Calculated properties

At the M08-SO level, ordered Cs₀.₅Rb₀.₅K₂TeH [#139] (under uniaxial strain of -1.5% in the [110] direction) shows a calculated bandgap energy of 4.70 eV.
According to r2SCAN, TiAl3-type Pd₃In [#139] (under uniaxial strain of +1.5% in the [110] direction) (remark: without LO-TO splitting) has a maximum zone-center phonon frequency (no LO-TO splitting) of 198 1/cm.
According to HISS, Sc2Te [I4/mmm] (-3% biaxial strain in the (001) plane) has a D(E) averaged from about 0.2 eV below to about 0.2 eV above EF of 0.643 states/eV per atom, a strain energy of 20.92 meV/atom and an average in-plane stress (tensile positive) of -5.386 GPa.
According to BEEF-vdW, ZnSiO₃ [#2] has a θD from elastic constants of 406.2 K.
According to vdW-DF2, V₃S₂ [#139] has a min. optical phonon freq. at Γ (imag. as negative) of 69.02 1/cm.
According to SOGGA, KRbLaYTe₄ [#10] (biaxial ε∥ = +1.6%, (001) plane) has a min. optical phonon freq. at Γ (imag. as negative) of 44.57 1/cm.
According to r2SCAN, ordered CsK₀.₅Rb₀.₅Se [#115] has an E_f of -1.26 eV per atom.
At the r2SCAN level, LaRuNi [#74] shows an E_f of -0.24 eV per atom.
At the PBEsol level, CrCuTe₄ [#10] (+3% (100) biaxial strain, out-of-plane dimension fixed) shows a min. optical phonon freq. at Γ (imag. as negative) of 48.49 1/cm.
At the WC level, half-Heusler MgPdSb (remark: doubtful: it includes the strain energy of another functional's geometry) shows an E_f of -0.63 eV per atom.
At the BLYP level, CaGa6 [P4/mmm] (on the lattice of SrGa6) shows a D(E) averaged from about 0.2 eV below to about 0.2 eV above EF of 0.335 states/eV per atom.
At the HISS+SOC level, Hf₃Ru₂Ir [#123] shows a calculated bandgap energy of 0.00 eV.